| Crystal | Space group | System | experiment | Method | Result |
|---|---|---|---|---|---|
| MnGeO3 | C2/c | (130) surface | - | r2SCAN+U | surface energy γ 0.85 J/m² |
| MgAl2O4 | Imma | - | MgAl2O4 (Fd-3m): cohesive energy 6.101 eV per atom; MgAl2O4 (spinel, Fd-3m): density 3.583 g/cm³ (at STP) | DFT (r2SCAN) | calculated density 3.60 g/cm^3; E_compound − E_competing phases 54 meV per atom; atomisation energy per atom 6.09 eV atom⁻¹ |
| HfZr3O8 | P1 | - | - | hybrid DFT (HSE06) | calculated Eg 5.54 eV |
| Cu2NiSnO4 | C2/m | - | - | DFT (r2SCAN) | largest local moment 1.63 Bohr magnetons; spontaneous magnetization 0.00 T; energy by which FM order is favored over the best competing order -7 meV per magnetic atom |
| Ba4CaZnSi8B4O28 | Cm | - | - | PBE0 | formation energy -2.93 eV atom⁻¹ |
| MgGaF5 | P-1 | - | - | hybrid DFT (HSE06) | calculated direct band gap 7.98 eV |
| ZrGeTe3 | Pnma | - | - | r2SCAN+rVV10 | average volume per atom 31.8 Å³ per atom |
| Ca5Nb5O17 | Pnnm | - | - | DFT (r2SCAN) | formation energy -3.16 eV atom⁻¹ |